Computed values

| compound | space group | system | functional | remark | result | measured |
|---|---|---|---|---|---|---|
| monoclinic AlBP₂ (100) surface | C2/m, monoclinic | 11.7 Å film | PBEsol | - | electron work function 5.31 eV | - |
| monoclinic Cd₂SeSO₈ | Pm, monoclinic | In-on-Cd substitution (site 2 of 2), 1 in 4 | MACE-MPA-0+D3(BJ) (machine-learned potential) | - | substitutional energy -0.30 eV | - |
| orthorhombic Ti₂TaVGe₄Si₄ | C222, orthorhombic | - | MS2 | doubtful: it includes the strain energy of another functional's geometry | enthalpy of mixing ΔH_mix from the F222 end members TiTaGe₂Si₂ and TiVGe₂Si₂ 1.632 meV/atom | - |
| tetragonal K₂Zn₆O₇ (110) surface | P4₂/mnm, tetragonal | 7.7 Å film | PBEsol | - | surface energy per unit area 0.99 J/m^2 | - |
| orthorhombic ordered Sc₀.₇₅In₀.₂₅N | Pmmm, orthorhombic | neutral N vacancy defect (site 3 of 3), 32-atom cell | AM05 | - | calculated largest energy gap near the Fermi level 0.338 eV; calculated ε(lowest unoccupied) − ε(highest occupied) 0.000 eV | - |
| monoclinic NiSeS (001) surface | P2₁/c, monoclinic | 11.4 Å film | optB88-vdW | doubtful: it includes the strain energy of another functional's geometry | surface energy per unit area 0.34 J/m^2 | - |
| trigonal TiNbAlC | P-3m1, trigonal | Mo-on-Ti substitution, 1 in 8 | vdW-DF2 | - | D(E) averaged from about 0.4 eV below to about 0.4 eV above EF 0.388 states/eV per atom | - |
| orthorhombic Nb₂O₅ | Cmcm, orthorhombic | - | PBEsol | - | calculated E_gap 2.69 eV | Nb2O5 (phase not stated): band gap = 3.4 eV (n-type) |
| Ni3Sn3Bi | Cm | Cu substituting for Ni (next to 1 Bi, 3 Ni and 6 Sn), 16.7% Cu | r²SCAN | - | unit-cell edge length a 12.40 Å; length of lattice vector b 4.112 Å; cell length c 5.327 Å; average nearest-neighbor distance at the 10-coordinate dopant site 2.734 Å; lattice volume change on a per-atom basis 1.599 % | - |
| TiNbN2 | Pmm2 | C substituting for N (next to 4 Nb and 2 Ti), 12.5% C | PBEsol | - | D(E) averaged from about 0.4 eV below to about 0.4 eV above EF 0.614 states/eV per atom | - |
| tetragonal HgZn₄As₃ | P4/mmm, tetragonal | neutral As on the Hg site, 32-atom cell, from the pure elements | WC | doubtful: it includes the strain energy of another functional's geometry | E_f 0.82 eV | - |
| HgTe | F-43m | (110) surface, 9.4 Å film | PBE | - | conduction band minimum below the vacuum level 4.34 eV | HgTe (F-43m): electron affinity = 5.5 eV |